[DFT (PBEsol)] V-Bi compound V15Bi (Pm-3m): volume = 13.6 Å³/atom
[r2SCAN meta-GGA] V3Mn6AlSi2 (Immm): volume = 13.3 Å³/atom
[r²SCAN+U] Co3O(SeO4)(OH)4 (P1): computed band gap = 1.91 eV
[r2SCAN meta-GGA] CsCu3S2 (cesium copper sulfide) (P-3m1): magnetic moment per atom = 0.00 μB per atom
[r2SCAN meta-GGA] Mn-Rh compound Mn7Rh3 (I41md): largest site-resolved magnetic moment = 3.81 μ_B, spontaneous magnetization = 0.00 T, spin polarization ratio at the Fermi energy (absolute value) = 0.0 %, magnetic energy difference ΔE = E_other − EFM (lowest-energy other order) = -363 meV per magnetic atom
[AFQMC on cohesion (with the RPA's size correction)] CaSiN2 (I-42d): atomisation energy per atom calculated with AFQMC = 5.46 eV per atom, correlation share of E_coh = 39 %
[HSE06 hybrid DFT] LiPbBr3 (lithium lead bromide) (Pnma): computed band gap = 4.01 eV
[r2SCAN meta-GGA] Li2MgSi (lithium magnesium silicide) (P63mc): magnetic moment per atom = 0.00 μB per atom
[r²SCAN+rVV10] Cu2PtCl6 (copper platinum chloride) (C2/m): formation energy per atom = -0.70 eV per atom
[rev-vdW-DF2] CsAs4O6F (Amm2): volume = 19.3 Å³/atom
[r²SCAN+rVV10] Cs-Ba-Bi compound CsBaBi (F-43m): ρ_calc = 4.92 g/cm3, energy relative to the most stable decomposition products = 166 meV/atom, cohesive energy = 2.62 eV per atom
[r2SCAN meta-GGA] NaCuZnS2 (sodium copper zinc sulfide) (P3m1): ρ_calc = 3.96 g/cm3, energy relative to the most stable decomposition products = 25 meV/atom, cohesive energy = 3.33 eV per atom
[r2SCAN meta-GGA] LiZnAs (lithium zinc arsenide) (P63mc): modulus of elasticity in shear = 44 GPa, Young's modulus of elasticity = 107 GPa
[r2SCAN meta-GGA] Bi3TaO7 (bismuth tantalum oxide) (P-1): r2SCAN-calculated ε_inf = 5.77
[r2SCAN meta-GGA] TlBiF6 (thallium bismuth fluoride) (R-3): formation energy per atom = -2.24 eV per atom
[HSE06 hybrid DFT] Pt2TeCl4 (Pm): computed band gap = 2.42 eV